DFT results

Formula	Theory	Remark	Result
interface between Ni$_3$Sb and amorphous SiO$_2$	r2SCAN	a learned potential made the glass	EWF 4.312 eV; work function Φ of the detached electrode 4.512 eV; unrelaxed W$_{sep}$ 0.073 J/m²
crystalline TlZr on amorphous Al2O3	r2SCAN	a learned potential made the glass; this method failed its lab check	EWF 3.576 eV
largely disordered LaNi on amorphous HfO2	r2SCAN	a learned potential made the glass; this method failed its lab check	EWF 3.440 eV
interface between Ir$_3$Ca and amorphous ZrO$_2$	r2SCAN	a learned potential made the glass; this method failed a lab check: effective work function on HfO₂	EWF 3.841 eV
interface between Y$_3$Tl and amorphous HfSiO$_4$	r2SCAN	a learned potential made the glass; this method failed a lab check: effective work function on HfO₂	EWF 3.713 eV
PbPd on amorphous ZrO2	r2SCAN	a learned potential made the glass; this method failed a lab check: effective work function on HfO₂	EWF 4.198 eV
interface between PdW and amorphous SiO$_2$	r2SCAN	a learned potential made the glass	EWF 4.463 eV; work function Φ of the detached electrode 4.393 eV; unrelaxed W$_{sep}$ 0.577 J/m²
interface between largely disordered Cd$_3$Ir and amorphous ZrO$_2$, interfacial oxygen 4.5 nm⁻²	r2SCAN	a learned potential made the glass; this method failed its lab check	EWF 4.830 eV